DFT results

Within HSEsol, Cu3Ag3O2 (space group P1) (remark: doubtful: it includes the strain energy of another functional's geometry) is found to have an energy of mixing from Ag3O and Cu3O in the P-31m structure of 22.03 meV/atom.